Simulation summary

Compound	Space group	Case	Method	Remark	Result
Cu2FeGeSe4	Fmm2	Bi_Ge center, on 1 of 4 sublattice sites	PBEsol	-	lattice parameter a 7.868 Å; b-axis length 7.922 Å; lattice parameter c 11.04 Å; average bond length at the dopant site (4 nearest neighbors) 2.761 Å; relative change in mean atomic volume 2.616 %
In3SbTe2 (IST)	C2/m	P_Te center, on 1 of 10 sublattice sites	PBEsol	-	lattice parameter a 7.407 Å; b-axis length 12.88 Å; lattice parameter c 4.289 Å; average bond length at the dopant site (6 nearest neighbors) 2.790 Å; relative change in mean atomic volume -2.236 %
V2AgO6	P-1	neutral Vac_O center (site 3 of 3), 36-atom simulation cell	PBEsol+SOC	doubtful	net μ_spin per cell 1.983 μB; maximum atom-resolved spin moment 0.311 μB; max. abs. orbital moment on a single atom 0.040 μB
MgScHf	P4/nmm	-	r²SCAN	-	average DOS within approximately ±0.2 eV of the Fermi level 0.853 states/eV per atom
ScCuGe	P-62m	(10-10) slab, film 22.3 angstroms in thickness	r²SCAN	-	calculated VBM–CBM gap 0.0 eV
TaFePt2	I4/mmm	-	OFR2	-	average DOS within approximately ±0.4 eV of the Fermi level 0.565 states/eV per atom; spin polarization near the Fermi level -44.48 %; maximum atom-resolved spin moment 2.505 μB
Ge5Si	P21/m	(001) slab, H-terminated 9.7 Å slab	r²SCAN	-	electron affinity 3.6 eV
Sc2In2GaN5	C2/m	-	HSE12+SOC	-	calculated lowest direct bandgap 3.082 eV
CsS3	P-1	(010) slab, film 9.1 angstroms in thickness	HSE06	-	nearest-neighbor distance averaged over all atoms 2.418 Å; separation of the film's two opposite outermost atomic planes 7.217 Å; shortest interatomic distance 2.017 Å
Co6BGe2	P-62m	-	SevenNet-0 (machine-learned potential)	-	bulk elastic modulus 231 GPa
Sr2HfPbO6	P21/c	N_O center (site 2 of 3), on 1 of 24 sublattice sites	DD-RSH-CAM	-	calculated maximum bandgap in the neighbourhood of the Fermi energy 3.743 eV; calculated energy gap between occupied and unoccupied states 3.743 eV; net μ_spin per cell 1 μB; maximum atom-resolved spin moment 0.792 μB
Ba2Mg3Ag	R-3m	Cs_Ba center, on 1 of 8 sublattice sites	PBEsol	-	average DOS within approximately ±0.4 eV of the Fermi level 0.847 states/eV per atom
Y4PSe2S	P2/m	Sb_P center, on 1 of 4 sublattice sites	rVV10	doubtful: it includes the strain energy of another functional's geometry	substitution energy E_sub 1.9 eV
Sn2OF5	C2/m	-	RS-DDH	-	calculated maximum bandgap in the neighbourhood of the Fermi energy 4.750 eV; calculated energy gap between occupied and unoccupied states 4.750 eV
Cu3NiAl6	Amm2	-	PBEsol	-	volume per atom 13 Å³ per atom
La2Zr2GeO9	C2/m	neutral Zr_La center (14-fold site), 28-atom simulation cell	r²SCAN	doubtful: the result may have an error that comes from the set-up or the analysis	mean radial shift ⟨Δr⟩ of the defect's first neighbours (negative if inward) -0.189 Å